Within RPBE on r2SCAN geometries, Ge diffusion via vacancies in ruthenium monosilicide (Pm-3m) (at a Si lattice site with a paired Si vacancy, rich limits bounded by the pure elements or by spontaneously forming vacancies, no competing compounds included) (remark: the same calculation in r2SCAN missed its lab check; diffusion in real samples may be far faster) is found to have a Q with thermal equilibrium vacancies (Ru-rich limit) of 1.71 eV and a Q with thermal equilibrium vacancies (Si-rich limit) of 2.18 eV.